Calculated properties

At the DD-r2SCAN level, the vacancy–vacancy complex (V_O–V_O) in monoclinic HfO2 (P21/c) (4-fold Hf-coordinated O site (mean distance 2.20 Å) and 4-fold Hf-coordinated O site (mean distance 2.20 Å), total magnetic moment 0 μB for q = -2 and 1 μB for q = -3) (remark: the spin is unsure; a lower electronic state was found; such values missed their lab check) shows a relaxation energy in charge state -2, from the equilibrium geometry of charge state -3 of 0.59 eV, a Huang–Rhys factor for lattice relaxation after the charge-state change -3 → -2, evaluated in charge state -2 of 14, an effective vibrational energy ħΩ of the charge -2 state along the -2/-3 configuration coordinate of 29 meV, a relaxation energy in charge state -3, from the equilibrium geometry of charge state -2 of 0.55 eV, a Huang–Rhys factor for lattice relaxation after the charge-state change -2 → -3, evaluated in charge state -3 of 13 and an effective vibrational energy ħΩ of the charge -3 state along the -2/-3 configuration coordinate of 28 meV.
At the HSE06 level, F on O's site next to Hf on Si's site in alpha-quartz SiO2 (P3221) (net spin 1 μB at charge 0 and 0 μB at charge -1, in a metastable form at charge -1) (remark: it has rearranged away from the named sites; one charge is never the lowest (negative U); such values missed their lab check) shows a relaxation energy in charge state 0, from the equilibrium geometry of charge state -1 of 1.82 eV and a relaxation energy in charge state -1, from the equilibrium geometry of charge state 0 of 2.06 eV.
At the r2SCAN level, an O interstitial in cubic Y2O3 (Ia-3) (spin-polarized, total moment 0 μB at charge state +2 and 1 μB at charge state +1) (remark: one charge would lose its carrier to a band; from an extrapolated curve; such values missed their lab check) shows a relaxation energy in charge state +2, from the equilibrium geometry of charge state +1 of 1.51 eV.
According to HISS, Os on the Ti site in tetragonal SrTiO3 (spin-polarized, total moment 1 μB at charge state -1 and 0 μB at charge state -2) (remark: depends on the cell's size; may include a distortion of the host itself; such values missed their lab check) has a relaxation energy in charge state -1, from the equilibrium geometry of charge state -2 of 0.63 eV, a Huang–Rhys factor for lattice relaxation after the charge-state change -2 → -1, evaluated in charge state -1 of 13, an effective vibrational energy ħΩ of the charge -1 state along the -1/-2 configuration coordinate of 32 meV, a relaxation energy in charge state -2, from the equilibrium geometry of charge state -1 of 0.61 eV, a Huang–Rhys factor for lattice relaxation after the charge-state change -1 → -2, evaluated in charge state -2 of 13 and an effective vibrational energy ħΩ of the charge -2 state along the -1/-2 configuration coordinate of 32 meV.
According to r2SCAN, a substitutional Mg atom in diamond cubic Si (spin-polarized, total moment 1 μB at charge state -1 and 0 μB at charge state -2) (remark: from an extrapolated curve; such values missed their lab check) has a relaxation energy in charge state -1, from the equilibrium geometry of charge state -2 of 0.06 eV and a Huang–Rhys factor for lattice relaxation after the charge-state change -2 → -1, evaluated in charge state -1 of 2.6.
At the HISS level, the Hf–O complex (Hf_Si–O_i) in beta-Si3N4 (net magnetization 1 μB (q = -1), 0 μB (q = -2), metastable geometry for q = -2) (remark: one charge is never the lowest (negative U); such values missed their lab check) shows a relaxation energy in charge state -1, from the equilibrium geometry of charge state -2 of 1.34 eV, a Huang–Rhys factor for lattice relaxation after the charge-state change -2 → -1, evaluated in charge state -1 of 33, an effective vibrational energy ħΩ of the charge -1 state along the -1/-2 configuration coordinate of 36 meV, a relaxation energy in charge state -2, from the equilibrium geometry of charge state -1 of 1.67 eV, a Huang–Rhys factor for lattice relaxation after the charge-state change -1 → -2, evaluated in charge state -2 of 42 and an effective vibrational energy ħΩ of the charge -2 state along the -1/-2 configuration coordinate of 36 meV.
According to HISS, Ca on Ga's site next to a vacancy of Ga in β-Ga2O3 (C2/m) (on the Ga site with 4 O neighbours at a mean 1.84 Å and the Ga site with 6 O neighbours at a mean 2.00 Å, net spin 1 μB at charge +1 and 2 μB at charge 0) (remark: the same atoms are lower as another defect; the spin is unsure; may be a broken-symmetry spin state; such values missed their lab check) has a relaxation energy in charge state +1, from the equilibrium geometry of charge state 0 of 1.44 eV, a Huang–Rhys factor for lattice relaxation after the charge-state change 0 → +1, evaluated in charge state +1 of 36, an effective vibrational energy ħΩ of the charge +1 state along the +1/0 configuration coordinate of 35 meV, a relaxation energy in charge state 0, from the equilibrium geometry of charge state +1 of 1.49 eV, a Huang–Rhys factor for lattice relaxation after the charge-state change +1 → 0, evaluated in charge state 0 of 35 and an effective vibrational energy ħΩ of the charge 0 state along the +1/0 configuration coordinate of 39 meV.
At the HSE06 level, the Si–vacancy complex (Si_Al–V_Al) in wurtzite AlN (P63mc) (spin-polarized, total moment 2 μB at charge state 0 and 1 μB at charge state -1) (remark: such values missed their lab check) shows a relaxation energy in charge state 0, from the equilibrium geometry of charge state -1 of 0.66 eV, a Huang–Rhys factor for lattice relaxation after the charge-state change -1 → 0, evaluated in charge state 0 of 10, an effective vibrational energy ħΩ of the charge 0 state along the 0/-1 configuration coordinate of 54 meV, a relaxation energy in charge state -1, from the equilibrium geometry of charge state 0 of 0.68 eV, a Huang–Rhys factor for lattice relaxation after the charge-state change 0 → -1, evaluated in charge state -1 of 10 and an effective vibrational energy ħΩ of the charge -1 state along the 0/-1 configuration coordinate of 58 meV.